First-principles data

PET-OMat-S (machine-learned potential) predicts that substitutional nickel on the silver site in L12 Ag$_{3}$In (1 in 24) has a substitution energy E$_{sub}$ of 0.34 eV.

LDA predicts that a (100)-oriented surface of Mn$_{2}$Hg$_{5}$ (P4/mbm) (4.9 Å film) has a N(E) within ~0.2 eV of E$_{F}$ of 0.769 states/eV per atom and a maximum local spin moment of 4.027 Bohr magnetons.

HSE06 gives a (101)-oriented surface of Mn$_{3}$B$_{2}$ (P4/mbm) (3.8 Å film) (remark: doubtful: it includes the strain energy of another functional's geometry) a surface formation energy of 2.31 J/m^2.

TASK gives a neutral antimony vacancy (site 4 of 5) in Al$_{7}$As$_{2}$Sb$_{5}$ (P1) (42-atom cell) (remark: doubtful: the moment doesn't fit the electron count, so bands are partly filled on this k-mesh) a total magnetic moment per cell of 0.778 Bohr magnetons and a maximum local spin moment of 0.065 Bohr magnetons.